1T-HfS₂ (P3̄m1), cobalt dopant on a hafnium site by r²SCAN+rVV10 → shortest Co–S separation, defect charge 0 2.31 Å, Co off-site displacement, q = 0 0.05 Å, shortest Co–S separation, defect charge -1 2.36 Å, Co off-site displacement, q = -1 0.00 Å